DFT results

triclinic As5P3 (P1) by r2SCAN+D3(BJ) -> As–neighbour distance averaged over the 3 closest atoms 2.398 angstrom